{"formula": "Cd1 La2 Ni1 Sb4", "sg": "P-4m2, No. 115", "case": "neutral nickel antisite on the antimony site (site 2 of 3), periodic cell with 32 atoms", "xc": "DFT (PBEsol)", "density of states within about 0.4 eV of the Fermi energy [states/eV per atom]": 0.527}
{"formula": "BaCo2Si2", "sg": "I4/mmm", "xc": "r²SCAN-L", "density of states within about 0.2 eV of the Fermi energy [states/eV per atom]": 0.368}